Hf2ZrInB4 (P3m1)
functional: r²SCAN
volume per atom: 13.1 Å^3/atom